| Crystal | Space group | Case | observed | Functional | Remark | E_vac − E_VBM [eV] |
|---|---|---|---|---|---|---|
| CdCl2-type CdBr2 | - | two-dimensional structure, 1 layer | - | MS2 | - | 7.5 |
| SnPt2S6 | - | sheet | - | DFT-r2SCAN | - | 6.4 |
| Sc3InAlN5(010) surface | Imm2 | 6.7 Å film | - | revTPSS | - | 3.9 |
| WSeTe | - | two-dimensional structure | - | DFT-PBE | doubtful | 5.2 |
| AgCuS2(010) surface | P21/c | 7.0 Å film | - | PBEsol+D3(BJ) | - | 5.4 |
| KF | Fm-3m | (001) surface, 16.3 Å film | KF (Fm-3m): ionisation energy 10.44 eV (photoelectric threshold) | PBE+D4 | - | 5.9 |
| SnSSe | Pm | two-dimensional structure, 2 layers | - | r2SCAN+D3(BJ) | - | 6.4 |
| Hg3AsSe3SI | P63mc | two-dimensional structure, 3 layers | - | PBE+D3(BJ) | doubtful | 4.8 |